Computed values

Compound & Space group & Theory & Remark & Net moment [μB/atom] \\
\hline
Al2AgLiTe4 & No. 82 & r²SCAN+rVV10 & - & 0.00 \\
sulfur tetrabromide & No. 43 & r²SCAN+rVV10 & - & 0.00 \\
PbNaP2Se6 & No. 7 & r2SCAN & - & 0.00 \\
GaNiGe & No. 216 & r2SCAN & - & 0.00 \\
IrSm & No. 221 & r2SCAN & 4f moments left out; the magnetic order is undecided & 0.00 \\
InMnNaS3 & No. 63 & r2SCAN & - & 0.00 \\
Fe2BaSbO6 & No. 11 & r2SCAN & - & 0.00 \\
AlInF4 & No. 5 & PBE & - & 0.00 \\
Fe7K2O10 & No. 1 & r²SCAN+U & - & 0.21 \\
GaCoSr2O5 & No. 46 & r2SCAN & the magnetic order is undecided & 0.00 \\
Mn2Mg2CsAs3 & No. 99 & r2SCAN & - & 0.00 \\
beryllium antimonide & No. 206 & r2SCAN & - & 0.00 \\